With r2SCAN+rVV10, we obtain for gadolinium-doped Hf₀.₅Zr₀.₅O₂, antipolar orthorhombic phase (Pbca), 6.25% of cation sites doped, 1.56% of oxygen sites vacant as compensation (clamped to the polar phase's (001) plane at +1% biaxial strain, in its own lowest orientation, one quasi-random Hf15Zr15Gd2O63 cell) a mean Gd charge state from Bader partitioning, positive for electron loss of 2.19 e, a mean Hf charge state from Bader partitioning, positive for electron loss of 2.73 e, a mean Zr charge state from Bader partitioning, positive for electron loss of 2.68 e and a mean O charge state from Bader partitioning, positive for electron loss of -1.36 e.
Calculations on tetragonal (P42/nmc) ZrO2 with Gd on 6.25% of the cation sites and compensating vacancies on 1.56% of the O sites (clamped to the polar phase's (111) plane at +2% biaxial strain, in its own lowest orientation, one quasi-random Zr30Gd2O63 cell) with r2SCAN+rVV10 (remark: the tetragonal cell is distorted, and is tetragonal only on average) yield a mean Gd charge state from Bader partitioning, positive for electron loss of 2.22 e, a mean Zr charge state from Bader partitioning, positive for electron loss of 2.69 e and a mean O charge state from Bader partitioning, positive for electron loss of -1.35 e.